First-principles data

MgO4SiZn (Pmc2_1) by EV93 -> calculated largest gap near E_F 3.992 eV, calculated HOMO-LUMO gap 3.992 eV
FeRhTaZn (110) (F-43m), 4.2 Å film by r²SCAN -> total magnetic moment per atom 0.39 μB per atom
Au4Cu5Pt (110) (P4/mmm), 7.9 Å film by r2SCAN+rVV10+SOC (remark: doubtful: it includes the strain energy of another functional's geometry) -> specific surface energy 1.85 J/m2
Ge2TaTi2 (P4/mbm) by HSE03+SOC -> density of states within about 0.2 eV of the Fermi energy 0.370 states/eV per atom
Al3Pd (Pnma), Va_Al× center (site 1 of 2), 32-atom cell, Pd-rich by GGA-PBEsol (remark: doubtful) -> ΔE_f 0.67 eV
Co2Hf3Rh (100) (Cmmm), 4.5 Å film by optPBE-vdW (remark: doubtful: it includes the strain energy of another functional's geometry) -> specific surface energy 1.61 J/m2
In2Te5(II) (C2/c), sheet, 2 layers by HSE12 -> ionization potential 5.60 eV
AgCl3Mg (10-10) (P-31m), 11.4 Å film by HSE06 -> calculated minimum vertical band gap 4.511 eV